When NiCrO4·H2O (C2/c) is calculated with r2SCAN+U, the calculated smallest direct gap is 2.37 eV.